Calculated properties

DFT (r2SCAN) gives H segregated at the Σ3 (111)[1$\bar{1}$0] symmetric tilt grain boundary in fcc Al (one segregated atom for every 0.83 nm² of boundary) (remark: not checked against measurements) a solute energy at the most stable free-surface site on either side of the fracture, relative to interstitial solution in bulk Al (negative = segregates) of -0.59 eV.